{"compound": "orthorhombic lanthanum indium sulfide (La₄In₅S₁₃)", "space_group": "Pbam, No. 55", "method": "SevenNet-0 (machine-learned potential)", "formation energy [eV/atom]": -1.30}
{"compound": "tetragonal hafnium germanate (HfGeO₄)", "space_group": "I4₁/a, No. 88", "method": "vdW-DF-C09", "remark": "doubtful: it includes the strain energy of another functional's geometry", "formation energy [eV/atom]": -2.80}
{"compound": "tetragonal intermetallic Ni₄CuAl₃", "space_group": "P4/mmm, No. 123", "method": "PET-OMat-S (machine-learned potential)", "formation energy [eV/atom]": -0.52}
{"compound": "cubic lithium titanium iridium silicide (LiTiIrSi)", "space_group": "F4̄3m, No. 216", "method": "SCAN+rVV10", "formation energy [eV/atom]": -1.00}
{"compound": "monoclinic sodium mercury selenide (NaHgSe)", "space_group": "C2/m, No. 12", "method": "WC", "remark": "doubtful: it includes the strain energy of another functional's geometry", "formation energy [eV/atom]": -0.55}
{"compound": "Pt2In", "space_group": "P63/mmc", "method": "r²SCAN", "formation energy [eV/atom]": -0.42}
{"compound": "rhombohedral Cd₅Be₃Se₆Te₂", "space_group": "R3m, No. 160", "method": "PBEsol", "formation energy [eV/atom]": -0.45}
{"compound": "hexagonal intermetallic Y₆PdIn₂", "space_group": "P6̄2m, No. 189", "method": "r²SCAN", "formation energy [eV/atom]": -0.53}
{"compound": "monoclinic palladium platinum boride (Pd₂PtB₂)", "space_group": "C2, No. 5", "method": "PET-OMat-S (machine-learned potential)", "formation energy [eV/atom]": -0.19}
{"compound": "tetragonal intermetallic Pu₂Pd₂In", "space_group": "P4/mbm, No. 127", "method": "PBEsol+D3(BJ)", "remark": "not the ground state", "formation energy [eV/atom]": -0.36}
{"compound": "W2NiC2", "space_group": "P4/mbm", "method": "PBE", "formation energy [eV/atom]": 0.38}
{"compound": "rhombohedral La₂CF₂", "space_group": "R3̄m, No. 166", "method": "rev-vdW-DF2", "formation energy [eV/atom]": -2.34}